Simulation summary

According to DFT-r2SCAN, an O atom (bonded to 1 In, 1 Ga and 1 Zn; 2.87 Å from the defect) at an O vacancy holding one H (charge +1; as H on metal; the missing O was bonded to 1 Ga and 2 Zn; nearest metals Ga at 1.8 Å, Zn at 1.9 Å, Zn at 2.1 Å, Zn at 2.9 Å and Ga at 3.3 Å) in amorphous In-Ga-Zn oxide (In:Ga:Zn = 2:1:3) (remark: such values missed their lab check; a learned potential made the glass) has an oxygen-17 quadrupolar coupling C_Q of 4.07 MHz and an electric-field-gradient (EFG) asymmetry η of 0.30.
According to DFT-r2SCAN, vacancy-mediated Mg diffusion in ZrB2 (#191) (substitutional on the Zr site, paired with V_Zr) (remark: not checked against measurements; activation energies built on it missed their lab check) has a migration barrier within the (001) plane of 5.23 eV, an upper-bound activation energy for migration in three dimensions of 8.31 eV and a peak energy of the highest impurity–vacancy exchange step, measured from the most strongly bound impurity–vacancy pair of 2.21 eV.
At the harmonic transition-state theory on r2SCAN+rVV10//rev-vdW-DF2 level, the reaction CHNH2* → NH2* + CH* on Al/Cu-terminated θ-CuAl2(101) (remark: the same calculation in rev-vdW-DF2 missed its lab check on barriers) shows a log10 kf(200 °C) in s⁻¹ of 4.3, a log10 kf(300 °C) in s⁻¹ of 6.0, a log10 kf(400 °C) in s⁻¹ of 7.2 and a log10 of the reverse rate constant in s⁻¹ at 300 °C, per site at unit coverages of -2.5.
According to PBEsol + Landauer transport, Zn at the Σ7 (321) symmetric tilt boundary with a [-111] tilt axis in fcc iridium (substitutional at Ir site, 1.21 solute atoms/nm²) (remark: the same calculation in r2SCAN missed its lab check on pure metals' clean boundaries; may not be converged) has a solute-induced increase in specific grain boundary resistance of 0.006 fΩ m², an area-specific resistance of 0.729 fΩ m², a mean probability of electron backscattering at the interface of 59.6 % and an area-normalized Landauer conductance of 0.8165 ×10¹⁵ S/m².
According to optB88-vdW//rev-vdW-DF2, the reaction SiH3CH3* → CH3* + SiH3* on Si-terminated IrSi(011) (axes b < a < c) precovered with 2.5 CH2CHCH2 per nm² (surface cell area 1.57 nm²) (remark: the same calculation in rev-vdW-DF2 missed its lab check on clean surfaces' barriers) has an activation energy (Ea) relative to the adsorbed reactant state of 2.06 eV, a TS energy vs. gas-phase reactant of 1.66 eV and a coverage-induced shift of the transition-state energy from its clean-surface value, both relative to the gas phase of 0.45 eV.
According to PBEsol on HSE06 geometries, a Mg–K defect pair (Mg_{Si}–K_{i}) in α-quartz SiO2 (#154) (charge 0, spin 1/2, about C1 symmetry, nucleus: Si with 4 O at 1.60 to 1.63 Å, 1.63 Å from the atom with the most spin) (remark: HSE06, which gave the structure, may spread the hole too far) has a spin density integrated over the atom's Voronoi cell of -0.002 electrons.
At the PBEsol ΔSCF on HSE06 geometries level, a Si atom (bonded to 2 O at 1.64 to 1.66 Å, 1 Si at 2.31 Å and 1 Ge at 2.33 Å; bonded to the added O; 0.7 Å into the Si0.75Ge0.25 from the Si0.75Ge0.25/SiO2 interface at the channel's upper face) at a Si dangling bond (backed by one Ge, one O and one Si) with added OH (charge 0; 0.2 Å into the amorphous SiO2 from the Si0.75Ge0.25/SiO2 interface at the channel's upper face) in a stack of HfO2/SiO2 on Si0.75Ge0.25(001) strained to Si (remark: atoms' shifts narrowly missed their lab check; one small model of the interface; the alloy is an ordered stand-in; the frozen core made Si's shifts 12% too large in test molecules) shows a Si 2p core-level shift (CLS) referenced to the same atom in the defect-free cell of 0.46 eV, an initial-state component of the Si 2p CLS vs. the same atom in the defect-free cell of 0.34 eV and a final-state contribution to the Si 2p core-level shift relative to the same atom without the defect of 0.12 eV.
According to DFT-PBEsol, a 4-atom Zn cluster on bare cubic TaN(100), distorted (lowest heaped or upright form) (remark: a soft, vacancy-free slab, unlike the real crystal) has a shortest intracluster Zn–Zn distance of 2.50 Å, a min. distance to a surface nitrogen atom of 2.17 Å, an overall charge state of the cluster from Bader charge analysis of -0.10 e, a net spin magnetisation of the cluster by Hirshfeld partitioning of 0.0 μ_B and a cluster/support interaction energy with the isolated cluster kept at its adsorbed geometry (positive for attraction) of 2.37 eV.